Computed values

According to r2SCANh, manganese hexafluorosilicate (MnSiF$_{6}$) [P312, No. 149] has a volume of 11.2 Å³ per atom.
According to PBE, Sr2FeO3F [P4/nmm] has a formation energy of -2.55 eV per atom.
At the r2SCAN level, K$_{8}$Sb$_{3}$ [P$\bar{3}$m1, No. 164] shows a density of 2.49 g/cm³, an energy above competing phases of 49 meV/atom, a cohesive energy of 1.83 eV/atom and a states at Fermi level of 1.25 per eV per atom.
At the r2SCAN level, Na$_{4}$CuO$_{4}$ [C2/m, No. 12] shows a formation energy of -1.20 eV per atom.
According to r2SCAN, YBe$_{2}$Si$_{2}$ [P4/nmm, No. 129] has a formation energy of -0.35 eV per atom.
At the PBE level, Sr$_{2}$ScTaO$_{6}$ [I4/m, No. 87] shows a net magnetic moment of 0.00 μB per atom.
According to r2SCAN, orthorhombic perovskite lanthanum chromium oxide has a density of 6.76 g/cm³, an energy above competing phases of -128 meV/atom and a cohesive energy of 6.37 eV/atom. Experimentally, it has a density of 6.7 g/cm³.
According to r2SCAN+rVV10, diamminenickel(II) chloride (Ni(NH$_{3}$)$_{2}$Cl$_{2}$) [Cm, No. 8] has a largest atomic moment of 1.51 μB, a magnetisation of 0.00 T and a lead of parallel spins over the best other order of -80 meV per magnetic atom.
At the r2SCAN level, HoNi2Si2 [I4/mmm] shows a formation energy of -0.88 eV per atom.
At the HSE06 level, Cs$_{5}$BiO$_{5}$ [P1, No. 1] shows a calculated band gap of 2.82 eV.
According to r2SCAN, Na$_{2}$MnGeS$_{4}$ [I$\bar{4}$, No. 82] has a bulk modulus of 32 GPa.
At the r2SCAN level, CsRu(PO$_{4}$)$_{2}$ [C2/m, No. 12] shows a formation energy of -1.99 eV per atom.
According to r2SCANh, thallium indium disulfide (TlInS$_{2}$) [P3$_{1}$21, No. 152] has a net magnetic moment of 0.00 μB per atom.
At the HSE06 level, LaThI$_{6}$ [I4/m, No. 87] shows a calculated band gap of 0.83 eV.
According to r2SCAN, Zr$_{2}$TiCu$_{3}$ [P6$_{3}$/mmc, No. 194] has a density of 7.29 g/cm³.
At the r2SCAN+D4 level, IrTe$_{6}$Br$_{3}$ [R$\bar{3}$c, No. 167] shows a density of 6.34 g/cm³ and an energy above competing phases of -37 meV/atom.